Computed values

Compound	Space group	Case	Theory	Theoretical minimum vertical band gap [eV]
(100)-oriented Ga3As2Sb surface	#44	8.3 Å film	PBE0@PBE	2.316